Simulation summary

r2SCAN gives W₂ZrC (P6₃/mmc) an energy of formation of 0.04 eV per atom.
rVV10 predicts that Sn₂HfS₆ (R3̄) (at p = 2 GPa) (remark: without LO-TO splitting) has a top optical phonon of 322 cm⁻¹.